DFT results

r2SCAN+SOC predicts that an In-on-Ti substitution in 1T-TiTe2 (space group P-3m1) (1 in every 9 substituted) has a near-Fermi-level density of states (DOS, window half-width ≈ 0.4 eV) of 0.451 states/eV per atom.

r2SCAN predicts that a Hf-on-Zr substitution (3-fold site) in Zr3GeN2 (space group P63/mmc) (1 in every 18 substituted) has a near-Fermi-level density of states (DOS, window half-width ≈ 0.4 eV) of 0.331 states/eV per atom.

LDA gives an Al-on-Zn substitution in SrAu2ZnSn (space group I-4m2) (1 in every 5 substituted) a near-Fermi-level density of states (DOS, window half-width ≈ 0.4 eV) of 0.441 states/eV per atom.

AM05 predicts that Mo3Ni2N (space group P4132) (remark: doubtful: the average over energy may be far from the value at the Fermi level itself, and can even change the other way) has a near-Fermi-level density of states (DOS, window half-width ≈ 0.4 eV) of 0.648 states/eV per atom.